DFT results

Within r²SCAN+rVV10, C$_{10}$H$_{10}$CuN$_{2}$O$_{4}$ (P$\bar{1}$) is found to have a mean Bader charge (N) of -1.28 e, a mean Bader charge (H) of 0.08 e, a mean Bader charge (Cu) of 1.19 e, a mean Bader charge (C) of 0.55 e and a mean Bader charge (O) of -1.22 e. Cr$_{3}$V (Cmcm) was studied in r2SCAN, where its mean Bader charge (V) equals 0.47 e and its mean Bader charge (Cr) equals -0.16 e.